Q: What does r²SCAN shifted to the HSE06 gap give for CuCrSnS₄ (No. 74)?
A: The refractive index at 589 nm (along a) is 3.41, the refractive index at 589 nm (along b) is 3.60 and the refractive index at 589 nm (along c) is 3.64.

Q: What does r²SCAN give for Mg₃Pt₂Al (No. 227)?
A: The states at Fermi level with spin-orbit coupling is 0.36 per eV per atom and the cohesive energy with spin-orbit coupling is 4.00 eV/atom.

Q: What does r²SCAN give for Zr2ON2 (P1)?
A: The gap slope with pressure is -2.8 meV/GPa, the calculated gap slope with log volume is 0.59 eV, the calculated least direct gap slope with log volume is 0.01 eV and the hydrostatic bulk modulus is 212 GPa.

Q: What does r²SCAN give for Li2GdIO6 (R-3)?
A: The volume is 11.8 Å³/atom.